Simulation summary

With r²SCAN, we obtain for an Zr atom dissolved interstitially in amorphous NbN (initial guess: largest voids, structure relaxed, mean across sites) (remark: a learned potential made the glass) a Bader charge of Zr (at the easiest hop's saddle) of 1.90 e, a Bader volume of Zr (at the easiest hop's saddle) of 12.7 Å³, a magnetic moment of Zr (at the easiest hop's saddle) of 0 μB and a distance from Zr to its nearest atom (at the easiest hop's saddle) of 2.11 Å. With r²SCAN, we obtain for a Zr atom (bonded to 6 O at 2.01 to 2.34 Å and 1 F at 2.22 Å; bonded to the added F; 5.4 Å into the orthorhombic Hf0.5Zr0.5O2 from the electrode's outer plane that the polarization points towards) at F on O's site (3.8 Å into the orthorhombic Hf0.5Zr0.5O2 from the electrode's outer plane that the polarization points towards) in a stack of TiN(111)/Hf₀.₅Zr₀.₅O₂ (orthorhombic)/TiN(111) + 5.6 O/nm² (remark: one small model of the interface; the oxide has a head-to-head domain wall) a Bader charge of Zr (ground state) of 2.39 e. With r²SCAN, we obtain for a zirconium atom occupying a niobium lattice site (Zr_Nb) in NbB₂ (space group No. 191) a Bader charge of Zr of 1.66 e, a magnetic moment of Zr of 0 μB, a relaxation volume of 2.8 Å³, a shortest Zr-B distance of 2.46 Å and a shortest Zr-Nb distance of 3.11 Å. Calculations on a zirconium–boron defect pair (Zr_Al–B_Al) in wurtzite AlN (charge +1, atom: Zr with 5 N at 2.03 to 2.86 Å, part of the defect) with r²SCAN yield a Bader charge of Zr (ground state) of 2.26 e. Calculations on a Zr atom (in C4H12N2Zr; bonded to 2 N, and to 4 O of the surface) of the adsorbed product of the step O-H* + O-Zr(NMe2)3* → (O)2Zr(NMe2)2* + HNMe2 (earlier: Zr(NMe2)4 binds at O-H and loses NMe2 as HNMe2) on hydroxylated monoclinic ZrO₂(1̄11) surface (4.5 bridging OH/nm²) (coverage 0.75 × 10¹⁴ cm⁻²) with r2SCAN on r2SCAN+rVV10 geometries (remark: the product may have lower forms) yield a Bader charge of Zr (ground state) of 2.46 e, a Bader charge of Zr (with the core hole, counting its charge) of 2.43 e and an adsorbate's gain of Bader electrons with the core hole (which overstates the charge transfer) of 0.54. With r²SCAN, we obtain for a zirconium atom occupying a titanium lattice site (Zr_Ti) in TiSi₂ (space group No. 63) a Bader charge of Zr of 1.31 e, a magnetic moment of Zr of 0 μB, a relaxation volume of 7.9 Å³, a shortest Zr-Si distance of 2.64 Å and a shortest Zr-Ti distance of 3.31 Å.